r2SCAN+rVV10 gives rhombohedral Bi$_{2}$Se$_{6}$Sr$_{3}$ (R$\bar{3}$m, rhombohedral) an exfoliation energy (E$_{exf}$) of 18.3 meV Å⁻², an E$_{exfol}$/atom of 27 meV/atom and an ionization potential of the 2D sheet of 6.53 eV.
r2SCAN+rVV10 gives hexagonal NbSe$_{2}$ (P6$_{3}$/mmc, hexagonal) an exfoliation energy (E$_{exf}$) of 22.6 meV Å⁻², an E$_{exfol}$/atom of 79 meV/atom, an ionization potential of the 2D sheet of 5.60 eV and a monolayer electron affinity of 5.52 eV.
r2SCAN+rVV10 gives BaSr3Pt (Cmc21) an exfoliation energy (E$_{exf}$) of 46.1 meV Å⁻², an E$_{exfol}$/atom of 283 meV/atom, a monolayer density of states at the Fermi level of 0.77 per eV per atom, a monolayer WF of 2.47 eV and a layer thickness z$_{max}$ − z$_{min}$ from atomic coordinates of 5.13 Å.
r2SCAN+rVV10 predicts that KC6HO4Cl2·2H2O (P21/c) has an exfoliation energy (E$_{exf}$) of 25.1 meV Å⁻², an E$_{exfol}$/atom of 29 meV/atom, an exfoliation energy E$_{exf}$ with the layer frozen at its bulk geometry of 35.8 meV Å⁻², an ionization potential of the 2D sheet of 6.00 eV and a monolayer electron affinity of 4.38 eV.
r2SCAN+rVV10 gives rhombohedral AsHf$_{2}$Se$_{2}$ (R$\bar{3}$m, rhombohedral) an exfoliation energy (E$_{exf}$) of 21.2 meV Å⁻², an E$_{exfol}$/atom of 52 meV/atom, a monolayer density of states at the Fermi level of 0.27 per eV per atom, a monolayer WF of 5.00 eV and a layer thickness z$_{max}$ − z$_{min}$ from atomic coordinates of 6.28 Å.
r2SCAN+rVV10 predicts that tetragonal AlI$_{2}$Pd$_{5}$ (I4/mmm, tetragonal) has an exfoliation energy (E$_{exf}$) of 24.6 meV Å⁻², an E$_{exfol}$/atom of 50 meV/atom, a monolayer density of states at the Fermi level of 0.23 per eV per atom, a monolayer WF of 4.65 eV and a layer thickness z$_{max}$ − z$_{min}$ from atomic coordinates of 7.23 Å.
r2SCAN+rVV10 gives monoclinic MnTe$_{4}$V (P2/m, monoclinic) an exfoliation energy (E$_{exf}$) of 22.4 meV Å⁻², an E$_{exfol}$/atom of 92 meV/atom, an exfoliation energy E$_{exf}$ referenced to a more stable stacking sequence of 23.8 meV Å⁻², a monolayer density of states at the Fermi level of 0.30 per eV per atom and a monolayer WF of 5.10 eV.
r2SCAN+rVV10 predicts that TlSbO3 (P-31c) has an exfoliation energy (E$_{exf}$) of 17.1 meV Å⁻², an E$_{exfol}$/atom of 42 meV/atom and an ionization potential of the 2D sheet of 5.97 eV.